Simulation summary

La6LuSc [Pmm2], 2 + 2 superlattice; r2SCAN; heat of formation: 0.05 eV atom⁻¹